First-principles data

hexagonal Fe4Sb2TeSe (P-6m2), (2+2) SL
functional: r²SCAN
remark: doubtful: it includes the strain energy of another functional's geometry
energy of formation: 0.17 eV/atom

MoWGe2Si2 (Amm2), 1 + 1 superlattice
functional: PBEsol
energy of formation: -0.30 eV/atom

tetragonal Zn2MgCdSe2S2 (P-42m), (2+2) SL
functional: PBE
energy of formation: -0.85 eV/atom

ZrNbCN (P4/nmm), 2 + 2 superlattice
functional: MACE-MPA-0 (machine-learned potential)
energy of formation: -1.17 eV/atom

tetragonal AlIn2PSb2 (I-4m2)
functional: r²SCAN+D3(BJ)
remark: doubtful: it includes the strain energy of another functional's geometry
energy of formation: -0.23 eV/atom

tetragonal PtNiZr2Ge2 (P-4m2), (4+4) SL
functional: PBEsol
energy of formation: -0.92 eV/atom

MgZnSn2Se4 (Pm), 1 + 1 superlattice
functional: SevenNet-l3i5 (machine-learned potential)
energy of formation: -0.59 eV/atom

orthorhombic Ni3Mo (Pmmn)
functional: PET-OMat-S (machine-learned potential)
energy of formation: -0.10 eV/atom

orthorhombic Ti2NbZrGe4 (Pmmm), (1+1) SL
functional: PBEsol
energy of formation: -0.51 eV/atom

monoclinic ZnCd3Te2Se2 (Pm)
functional: PBEsol
energy of formation: -0.47 eV/atom

trigonal BiNaSe2 (P3m1)
functional: r²SCAN
energy of formation: -0.70 eV/atom

RuCo4 (C2/m)
functional: r²SCAN
remark: doubtful: it includes the strain energy of another functional's geometry
energy of formation: 0.12 eV/atom

monoclinic Zr2S2SeTe (Cm)
functional: r²SCAN+D3(BJ)
energy of formation: -1.57 eV/atom

CuAgGa2O4 (P3m1), 1 + 1 superlattice
functional: LDA
energy of formation: -1.26 eV/atom

Sn2Pb2Se2TeS (P4/mmm), 2 + 2 superlattice
functional: PBEsol
energy of formation: -0.47 eV/atom

monoclinic PbSnP2 (P2/m), (1+1) SL
functional: revTPSS
remark: doubtful: it includes the strain energy of another functional's geometry
energy of formation: 0.09 eV/atom

rhombohedral Zr3Hf3C2N2 (R3), (1+1) SL
functional: PET-OMat-S (machine-learned potential)
energy of formation: -1.10 eV/atom

BeSiCS, sheet
functional: PBE+D3
energy of formation: 0.17 eV/atom

hexagonal BiAgBa (P6_3/mmc)
functional: PBE
energy of formation: -0.67 eV/atom

ordered In0.5Ga0.5S, 2D slab
functional: LDA
energy of formation: -0.60 eV/atom

MnP-type palladium monosilicide
functional: PET-OMat-S (machine-learned potential)
energy of formation: -0.53 eV/atom
measured: formation enthalpy -54 kJ/mol

monoclinic Sn2ZrHfO8 (P2_1), (2+2) SL
functional: SevenNet-0 (machine-learned potential)
energy of formation: -2.55 eV/atom

trigonal Pb2SiGeC4 (P3m1), (2+2) SL
functional: PBE
energy of formation: 0.95 eV/atom

monoclinic PtPdGeSi (Pm), (1+1) SL
functional: PET-MAD-S 1.6 (machine-learned potential)
energy of formation: -0.52 eV/atom

boron nitride, 2D slab
functional: PET-OMat-S (machine-learned potential)
remark: doubtful: it includes the strain energy of another functional's geometry
energy of formation: -1.33 eV/atom

TaTiNb2C2 (P3m1), 2 + 2 superlattice
functional: PET-OMat-S (machine-learned potential)
energy of formation: -0.57 eV/atom

monoclinic Ga3Al3Sb2As4 (Pm), (1+1) SL
functional: PET-OMAD-S (machine-learned potential)
energy of formation: -0.26 eV/atom

cubic BZO (Pm-3m)
functional: LDA
remark: doubtful: it includes the strain energy of another functional's geometry
energy of formation: -3.68 eV/atom
measured: formation enthalpy -1769 kJ/mol (cubic, 298 K)

CoNi2Cu3 (P3m1)
functional: r²SCAN
remark: doubtful: it includes the strain energy of another functional's geometry
energy of formation: 0.04 eV/atom

rhombohedral Ta2CuLiO6 (R32), (1+1) SL
functional: r²SCAN
energy of formation: -2.58 eV/atom

trigonal FeCrCN (P3m1), (1+1) SL
functional: PBE
energy of formation: 0.06 eV/atom

trigonal VMgAsP (P-3m1), (4+4) SL
functional: r²SCAN
remark: doubtful: it includes the strain energy of another functional's geometry
energy of formation: -0.53 eV/atom